Calculated properties

crystal & symmetry & method & result \\
\hline
Mg3Pt12Al & P4/mmm & DFT-r2SCAN & ρλ along the worst axis 11.7 ×10⁻¹⁶ Ω m² \\
CoPtP (cobalt platinum phosphide) & No. 129 & DFT-r2SCAN & ρλ along the worst axis 30.7 ×10⁻¹⁶ Ω m² \\
MoFe2 Laves phase & P63/mmc & DFT-r2SCAN & ρλ along the worst axis 15.2 ×10⁻¹⁶ Ω m²; spin polarization P of the electric current 12 % \\
Y2MnIr4Si3 & P-4m2 & DFT-r2SCAN & ρλ along the worst axis 40.0 ×10⁻¹⁶ Ω m² \\
Ca3Ag2Al4 intermetallic & No. 12 & DFT-r2SCAN & ρλ along the worst axis 33.5 ×10⁻¹⁶ Ω m² \\
ZrNb2Ga2 intermetallic & No. 127 & DFT-r2SCAN & ρλ along the worst axis 20.5 ×10⁻¹⁶ Ω m² \\
YFeGa4 & P21/m & DFT-r2SCAN & ρλ along the worst axis 47.0 ×10⁻¹⁶ Ω m² \\
Ca2Ni3IrGa4 intermetallic & No. 115 & DFT-r2SCAN & ρλ along the worst axis 21.7 ×10⁻¹⁶ Ω m² \\
Sr2Rh3Bi4 & Fmmm & r2SCAN+rVV10 & ρλ along the worst axis 66.4 ×10⁻¹⁶ Ω m²; spin polarization P of the electric current 40 % \\
Pd7GaAs2 (palladium gallium arsenide) & No. 139 & DFT-r2SCAN & ρλ along the worst axis 18.7 ×10⁻¹⁶ Ω m² \\
Ba3Zn2Ga9 intermetallic & No. 71 & DFT-r2SCAN & ρλ along the worst axis 30.0 ×10⁻¹⁶ Ω m² \\
Ta5Ru6Cu intermetallic & No. 71 & DFT-r2SCAN & ρλ along the worst axis 26.7 ×10⁻¹⁶ Ω m² \\
Ba5Ag4In intermetallic & No. 123 & DFT-r2SCAN & ρλ along the worst axis 34.2 ×10⁻¹⁶ Ω m² \\
LaRhPtSn2 intermetallic & No. 129 & DFT-r2SCAN & ρλ along the worst axis 77.1 ×10⁻¹⁶ Ω m² \\
TaRh2Zn & I4/mmm & DFT-r2SCAN & ρλ along the worst axis 52.4 ×10⁻¹⁶ Ω m² \\
Ca2Ni3PdAs4 & P-4m2 & DFT-r2SCAN & ρλ along the worst axis 20.9 ×10⁻¹⁶ Ω m² \\
Rh5PdGa4 intermetallic & No. 123 & DFT-r2SCAN & ρλ along the worst axis 37.7 ×10⁻¹⁶ Ω m² \\
CaPd5Au7 intermetallic & No. 44 & DFT-r2SCAN & ρλ along the worst axis 19.5 ×10⁻¹⁶ Ω m² \\
Sr5IrAu intermetallic & No. 15 & DFT-r2SCAN & ρλ along the worst axis 75.6 ×10⁻¹⁶ Ω m² \\
La2Ru2Cu intermetallic & No. 71 & DFT-r2SCAN & ρλ along the worst axis 24.6 ×10⁻¹⁶ Ω m² \\
BaSrPtSi (barium strontium platinum silicide) & No. 160 & r2SCAN+rVV10 & ρλ along the worst axis 79.9 ×10⁻¹⁶ Ω m² \\
Sr2MgIr4Ge3 (strontium magnesium iridium germanide) & No. 115 & DFT-r2SCAN & ρλ along the worst axis 23.6 ×10⁻¹⁶ Ω m² \\
MnCu3Se2S2 & No. 5 & DFT-r2SCAN & ρλ along the worst axis 18.7 ×10⁻¹⁶ Ω m²; spin polarization P of the electric current 99 % \\
PtAgZn4 intermetallic & No. 12 & DFT-r2SCAN & ρλ along the worst axis 12.5 ×10⁻¹⁶ Ω m² \\
Y2ScIn3Te6 (yttrium scandium indium telluride) & No. 12 & r2SCAN+rVV10 & ρλ along the worst axis 871 ×10⁻¹⁶ Ω m² \\
Ca2IrSi2 (calcium iridium silicide) & No. 12 & DFT-r2SCAN & ρλ along the worst axis 56.2 ×10⁻¹⁶ Ω m² \\
Ta4AuC3 (tantalum gold carbide) & No. 194 & DFT-r2SCAN & ρλ along the worst axis 24.3 ×10⁻¹⁶ Ω m² \\
Zn2InAl2 intermetallic & No. 139 & DFT-r2SCAN & ρλ along the worst axis 21.6 ×10⁻¹⁶ Ω m² \\
Cu2Si & C2/m & DFT-r2SCAN & ρλ along the worst axis 14.0 ×10⁻¹⁶ Ω m² \\
MgPtGe (magnesium platinum germanide) & No. 62 & DFT-r2SCAN & ρλ along the worst axis 20.7 ×10⁻¹⁶ Ω m² \\
LaIr3Pd2 intermetallic & No. 191 & DFT-r2SCAN & ρλ along the worst axis 12.1 ×10⁻¹⁶ Ω m² \\
RuAgSn4 intermetallic & No. 140 & DFT-r2SCAN & ρλ along the worst axis 22.8 ×10⁻¹⁶ Ω m² \\